First-principles data

According to r²SCAN, Ce1 In4 Ni1 (space group Cmcm) has a Ni-site Vzz of -0.82 ×10²¹ V/m², a Ni-site field-gradient asymmetry parameter of 0.26, a Ni quadrupolar coupling constant CQ (absolute value) of 3.23 MHz and a frequency of the uppermost Ni NQR line of 1.63 MHz.
According to r²SCAN, N1 Sc1 Zr3 (space group Pm-3m) has a wavelength of the reflectance dip of 540 nm and a reflectivity at the bottom of the spectral dip of 43 %.
According to r²SCAN, Mo3 N1 Ru2 (space group P4_132) has an avg. Bader charge (Mo) of 0.85 e, an avg. Bader charge (Ru) of -0.51 e and an avg. Bader charge (N) of -1.53 e.
At the r²SCAN level, Cr2 Mg1 O8 Ra1 (space group P-3m1) shows an electron band mass of 5.70 m₀.
At the r2SCAN+rVV10 level, Dy1 Mg1 Rb1 Te3 (space group Cmcm) shows a NN Mg–Te separation of 2.74 angstrom, a NN Dy–Te separation of 3.10 angstrom and a NN Rb–Te separation of 3.65 angstrom.
At the r2SCAN+rVV10 level, C20H20S4Sn (space group I-4) shows an electron band mass of 2.90 m₀.
At the r²SCAN level, Co1 Ni1 Ti1 Zn1 (space group F-43m) shows an atomic volume of 12.3 A^3/atom.
At the r2SCAN+rVV10 level, Sr2RhSi (space group R3m) shows an avg. Bader vol. (Sr) of 35.9 Å3, an avg. Bader vol. (Rh) of 30.2 Å3 and an avg. Bader vol. (Si) of 22.7 Å3.